First-principles data

Calculations on NaAg2InCl6 in R3 with LDA yield an E_form of -1.1 eV atom⁻¹.

Calculations on CaMg3Si2 in Pn-3m with r²SCAN yield an average electron effective mass of 0.21 m₀.

With r²SCAN, we obtain for K2PbI4 in C2/m a volume per atom of 44 Å³ per atom.

Calculations on ordered Hf0.25Zr0.75MoN in I4mm with PBEsol yield a density of states N(E) averaged over approximately E_F ± 0.4 eV of 0.440 states/eV per atom, an arithmetic mean of the Voigt and Reuss shear moduli of 149.0 GPa, a Young's modulus (Voigt–Reuss–Hill average) of 376.6 GPa, a C11 of 522.1 GPa, a C12 of 115.8 GPa and a C13 of 155.2 GPa.

With PBEsol, we obtain for AuCu2In in I-4m2 a lowest optical phonon frequency at Γ (imaginary shown as negative) of 85.61 cm-1.

Calculations on chalcopyrite ZnSiSb2 (+1% biaxial strain in the (100) plane) with SevenNet-0+D3(BJ) (machine-learned potential) yield a lowest optical phonon frequency at Γ (imaginary shown as negative) of 35.73 cm-1.

With revTPSS, we obtain for antiperovskite Mn3PtN (remark: not the ground state) a magnetization M of 2.0 μ_B/atom.

Calculations on TaMoAsP in Imm2 with r2SCAN-L yield an E_form of -0.6 eV atom⁻¹.